{"formula": "CsAgCu2Cl4", "sg": "I222, orthorhombic", "xc": "r2SCAN+rVV10", "nearest neighbours (Cu–Cl) [Å]": 2.12, "nearest neighbours (Ag–Cl) [Å]": 2.60, "nearest neighbours (Cs–Cl) [Å]": 3.44}
{"formula": "NaAgSbBr6", "sg": "P312, trigonal", "xc": "r2SCAN+rVV10", "magnetisation [T]": 0.030, "spin polarisation at Fermi level [%]": -15}
{"formula": "SrAgAu10", "sg": "Pmmm, orthorhombic", "xc": "r2SCAN", "colour CIELAB (L*)": 80, "colour CIELAB (a*)": -1, "colour CIELAB (b*)": 6, "colour CIELAB (C*)": 7}
{"formula": "Ba8Cu2Ag", "sg": "C2/m, monoclinic", "xc": "r2SCAN", "electrons per atom (filled shells, Ba 5p)": 6.0, "band centre from the Fermi level (filled shells, Ba 5p) [eV]": -14.72, "electrons per atom (filled shells, Cu 3d)": 9.9, "band centre from the Fermi level (filled shells, Cu 3d) [eV]": -3.00, "electrons per atom (filled shells, Ag 4d)": 9.9, "band centre from the Fermi level (filled shells, Ag 4d) [eV]": -5.20}
{"formula": "SRO", "sg": "P63mc, hexagonal", "xc": "r2SCAN", "electron mass (in the ab plane) [m_e]": 4.0, "electron mass (along c) [m_e]": 1.6}
{"formula": "HfTaV4", "sg": "F-43m, cubic", "xc": "r2SCAN", "absorption of a small sphere in water (400 to 700 nm) [μm²/μm³]": 9.7, "absorption of a small sphere in water (700 to 1350 nm) [μm²/μm³]": 4.0}
{"formula": "NbVCTe2", "sg": "P3m1, trigonal", "xc": "r2SCAN+rVV10", "mean Bader charge (Nb) [e]": 1.47, "mean Bader charge (V) [e]": 1.31, "mean Bader charge (C) [e]": -1.83, "mean Bader charge (Te) [e]": -0.47}
{"formula": "Ba2RhZn4", "sg": "I4/mmm", "xc": "r2SCAN", "states at the Fermi level [per eV per atom]": 0.63}